Computed values

formula  symmetry  system  theory  remark  result
Hg3S2F2  I213  -  r2SCAN  -  distance between the nearest mercury and sulfur atoms 2.40 Å; distance between the nearest mercury and fluorine atoms 2.59 Å
orthorhombic In4SeS3  Pmn21  -  r2SCAN with spin–orbit coupling  The undoped crystal's own electrons and holes change the coefficient by 10 μV/K or more up to 10¹⁸ per cm³ at 900 K, and the second set's often at heavier doping and lower temperature too. Those values hang on the gap, and on giving electrons and holes the same relaxation time. r2SCAN usually makes a gap too narrow. HSE06 gives these bands a gap of 1.48 eV  conductivity-to-relaxation-time ratio (undoped, a direction, 600 K) 0.00024 ×10¹⁸ per Ω m s; conductivity-to-relaxation-time ratio (undoped, a direction, 900 K) 0.016 ×10¹⁸ per Ω m s; intrinsic b-axis conductivity per unit relaxation time (σ_b/τ) at T = 600 K 0.00017 ×10¹⁸ per Ω m s; intrinsic b-axis conductivity per unit relaxation time (σ_b/τ) at T = 900 K 0.011 ×10¹⁸ per Ω m s; undoped electrical conductivity over relaxation time along the c axis at 600 K 7.3e-05 ×10¹⁸ per Ω m s; undoped electrical conductivity over relaxation time along the c axis at 900 K 0.0047 ×10¹⁸ per Ω m s
tetragonal Ca2TiO4  I4/mmm  free carriers (electrons)  HSE06 with spin–orbit coupling  -  (S²σ/τ)_max at room temperature 9.9 ×10¹⁰ W/(m K² s); (S²σ/τ)_max at T = 600 K 19 ×10¹⁰ W/(m K² s); (S²σ/τ)_max at T = 900 K 28 ×10¹⁰ W/(m K² s)
monoclinic CuNbO3  P21/c  -  r2SCAN  -  averaged LO-phonon energy E_LO 64 meV
orthorhombic CaAg2SiS4  I222  -  r2SCAN  -  high-frequency dielectric constant 5.95; ionic part of the relative permittivity 8.42; n 2.44; birefringence 0.235; sub-gap reflectivity R 0.175; electronic polarizability 25.2 Å³ per formula unit
tetragonal germanium(IV) sulfide (GeS2)  I-42d  at 300 K  r2SCAN  -  third- to second-order force ratio F_3/F_2 in percent at classical thermal displacements 16; percentage of the inverse lifetime of heat-carrying phonons due to four-phonon collisions 13; coherences' conductivity κ_C as a percentage of total lattice thermal conductivity 1
rhombohedral Sr3Ca5Te8  R-3m  at 600 K  r2SCAN+rVV10  -  upper cut-off frequency enclosing 50% of the integrated spectral thermal conductivity κ(ω) for 100 nm grains 54 1/cm; upper cut-off frequency enclosing 90% of the integrated spectral thermal conductivity κ(ω) for 100 nm grains 96 1/cm
tetragonal BaNd2In2O7  P42/mnm  -  r2SCAN  without LO-TO splitting  top zone-centre optical mode 681 1/cm